{"formula": "trigonal Nb4V3Mn11", "sg": "P-3m1", "case": "(10-13) slab", "xc": "r2SCAN", "E_surf [J/m2]": 2.25}
{"formula": "orthorhombic HfSn3O5", "sg": "Pcca", "xc": "r2SCAN+rVV10", "density [g/cm³]": 7.52, "E_compound − E_competing phases [meV/atom]": 72, "cohesive energy [eV atom⁻¹]": 5.67}
{"formula": "tetragonal Pd5Te4", "sg": "I4/m", "xc": "r2SCAN+rVV10", "atomic volume [Å³ per atom]": 20.9}
{"formula": "tetragonal VRu3Ge2", "sg": "P4/nmm", "xc": "r2SCAN", "density [g/cm³]": 10.25, "E_compound − E_competing phases [meV/atom]": 39, "cohesive energy [eV atom⁻¹]": 5.55, "N(EF) [per eV per atom]": 0.24}